Simulation summary

Ta2N (space group P-31m), C trapped at a vacancy of Ta, C next to 5 Ta, host N displaced off the lattice sites | DFT-r2SCAN | smallest ħω of the three localized C modes in a rigid host lattice: 56 meV | ħω_2 of C in the frozen host (ω_1 ≤ ω_2 ≤ ω_3): 87 meV | highest vibrational mode energy ħω of C (host atoms fixed): 89 meV